Simulation summary

trigonal Al3 Cu1 Ni2 in P3̄m1, trigonal, on the lattice of Pd2CuAl3 by HSE06 -> calculated band gap 0.00 eV
hexagonal Ge1 Sn1 in P6₃mc, hexagonal, -0.5% uniaxial strain along [0001] by GFN1-xTB (tight binding) -> volume 28.2 Å³/atom
tiemannite (mercury selenide), -1% biaxial strain in the (110) plane by BEEF-vdW -> lowest optical phonon at the zone centre (negative if imaginary) 106.8 cm⁻¹
tetragonal O4 Sb1 Ta1 in I4₁/a, tetragonal by WC (remark: without LO-TO splitting) -> highest zone-center phonon 776 cm-1
TlPN2 in Fd-3m by PBEsol (remark: doubtful) -> mean electronic relative permittivity 8.109, long-wavelength refractive index (mean over directions) 2.848
rhombohedral Hg1 In4 P4 S1 in R3m, rhombohedral by PBEsol (remark: without LO-TO splitting) -> highest zone-center phonon 331 cm-1
In4Se3S in Cm by rVV10 -> volume 29.8 Å³/atom
tetragonal Ni1 Rh2 Sc1 in P4/mmm, tetragonal, on the lattice of ScRh2Pt by PBEsol+SOC -> density of states within about 0.2 eV of the Fermi level 1.270 states/eV per atom, largest spin moment on one atom 0.000 μB
orthorhombic Al4 In1 N5 in Imm2, orthorhombic, -1% biaxial strain in the (001) plane by PET-MAD-S 1.6 (machine-learned potential) -> mean lattice thermal conductivity at 300 K 80.36 W/(m K), mean lattice thermal conductivity at 300 K with a single isotope of each element 80.68 W/(m K)
triclinic Br5 Cl1 Cs1 Li1 Te1 in P1, triclinic by PET-OMAD-S (machine-learned potential) -> shear modulus (Hill average) 4.44 GPa, Young's modulus (Hill average) 11.76 GPa, highest zone-centre vibration of the computed cell 273.5 cm⁻¹, energy of mixing from CsLiTeCl6 and CsLiTeBr6 in the P312 structure -1.096 meV/atom, Poisson's ratio (Hill average) 0.325, longitudinal speed of sound in a polycrystal 2.201 km/s
cubic As1 Cu3 Se4 in P4̄3m, cubic, at 0.5 GPa by HSE06 -> calculated band gap 0.00 eV [measured: As1 Cu3 Se4 (I-42m) at ambient pressure: band gap = 0.88 eV (298 K)]
orthorhombic Al1 As1 In1 P1 in Pmm2, orthorhombic, -0.75% uniaxial strain along [001] by HSE06 -> volume 24.1 Å³/atom